Calculated properties

When a surface Si atom (bonded to H and 3 N; 0.2 Å below the adsorbate-free surface's top heavy atom) beside reacted AsH3 (split into AsH (on N and Si), H (on Si) and H (on N)) on clean β-Si3N4(0001) surface (adsorbed at an areal density of 0.67/nm²) is calculated with PBEsol ΔSCF on r²SCAN+rVV10 geometries (remark: its lab check passed, but had no case like this; the surface is metastable, as it has a lower form; other products may be lower), the core-level Si 2p3/2 binding energy (from the vacuum level of the adsorbate-free surface, calibrated to one measured line) is 106.92 eV and the core-level Si 2p3/2 binding-energy shift (relative to the substrate's own line) is 0.19 eV.